DFT results

rev-vdW-DF2 predicts that ordered Hf₀.₅Zr₀.₅H₂S₂ (space group C2/m, monoclinic) (remark: doubtful: the cell and its end members may not have kept one structure) has an energy of mixing from HfH2S2 and ZrH2S2 in the C2/m structure of 0.393 meV/atom.